Calculated properties

Calculations on CH3C(CH2)(CH3)N/ε-TaN(10-11) (N-terminated surface) with rev-vdW-DF2 yield a shortest bond from adsorbate C to surface Ta of 2.25 Å, a shortest bond from adsorbate N to surface Ta of 2.17 Å, a longest C-C bond length within the adsorbate of 1.57 Å and a C-N bond length within the adsorbate of 1.52 Å. With r²SCAN+rVV10, we obtain for C2H4 adsorbed on bare Ta(110) (coverage 0.81 per nm², intact) (remark: at best metastable, as a reacted form is lower in r2SCAN+rVV10) a shortest bond from adsorbate C to surface Ta of 2.25 Å, a shortest bond from adsorbate H to surface Ta of 2.11 Å, a largest change in C-C bond length on adsorption of 0.211 Å and a largest change in C-H bond length on adsorption of 0.056 Å.